1. orthorhombic NiTe₂O₅ (space group #62): r²SCAN+U with the gap of HSE06, with independent particles k (film, λ = 248 nm) 0.58, film refractive index at 248 nm 2.69
2. Ni4SnAs3 (space group P-6m2): r²SCAN, with independent particles k (film, λ = 248 nm) 2.65, film refractive index at 248 nm 1.63